Simulation summary

Formula & Space group & System & Functional & Remark & Surface energy [J/m2] & expt. \\
\hline
Cs$_8$Te & I4/m, tetragonal & (110) slab & r2SCAN & - & 0.07 & - \\
LiCaPO$_4$ & P31c, trigonal & (2$\bar{1}$$\bar{1}$2) slab & r2SCAN & - & 0.97 & - \\
Mg2Nb3AlB12 & P6/mmm & (0001) surface & r2SCAN & - & 1.57 & - \\
In$_3$HfO$_6$ & R$\bar{3}$, rhombohedral & (11$\bar{2}$0) slab & r2SCAN & - & 0.20 & - \\
BiTa$_3$O$_{10}$ & Pmm2, orthorhombic & (010) slab & r2SCAN & may be polar & 0.74 & - \\
U$_8$VMo$_2$Tc & Imm2, orthorhombic & (012) slab & r2SCAN+rVV10 & - & 2.56 & - \\
cubic Laves phase PrOs$_2$ & - & (100) slab & r2SCAN & - & 1.76 & - \\
TaNb$_6$Al & Pm$\bar{3}$, cubic & (211) slab & r2SCAN & - & 2.45 & - \\
Cs$_6$CdTl$_6$Pb$_6$ & R$\bar{3}$, rhombohedral & (10$\bar{1}$1) slab & r2SCAN & - & 0.16 & - \\
CrNbO4 & P2/c & (11-1) surface & r2SCAN+U & - & 1.17 & - \\
LiCu5V2S8 & P-42m & (001) surface & r2SCAN & - & 0.30 & - \\
Cu$_6$Zn$_6$Al & Fmm2, orthorhombic & (010) slab & r2SCAN & - & 1.36 & - \\
Mg$_2$Zr$_2$(TeO$_6$)(BO$_3$)$_2$ & C2, monoclinic & (112) slab & r2SCAN & may be polar & 1.35 & - \\
NbW$_3$ & Fm$\bar{3}$m, cubic & (331) slab & r2SCAN & - & 3.50 & - \\
LaNdRhIrO$_6$ & P2$_1$, monoclinic & (001) slab & r2SCAN & - & 1.69 & - \\
ordered ZnI$_{2.5}$Cl$_{0.5}$ & Pmma, orthorhombic & (010) slab & r2SCAN & may be polar & 0.27 & - \\
Ba$_2$SnSbN & R3m, rhombohedral & (01$\bar{1}$2) slab & r2SCAN+rVV10 & may be polar & 0.59 & - \\
YZr2N3 & P4/nmm & (110) surface & r2SCAN & - & 1.29 & - \\
MgPo & R$\bar{3}$m, rhombohedral & (01$\bar{1}$5) slab & r2SCAN+rVV10 & - & 0.43 & - \\
CdZnGeSe4 & I-4 & (101) surface & r2SCAN & - & 0.30 & - \\
BaIn$_2$O$_4$ & Pna2$_1$, orthorhombic & (110) slab & r2SCAN & - & 0.74 & - \\
TlSc$_3$Te$_5$ & C2/m, monoclinic & (101) slab & r2SCAN & may be polar & 0.38 & - \\
24R-SiC & - & (10$\bar{1}$1) slab & r2SCAN & may be polar & 3.60 & SiC (hexagonal, P63mc): mean surface energy = 3 J/m² \\
ScTaN$_2$ & P6$_3$/mmc, hexagonal & (20$\bar{2}$1) slab & r2SCAN & - & 2.51 & - \\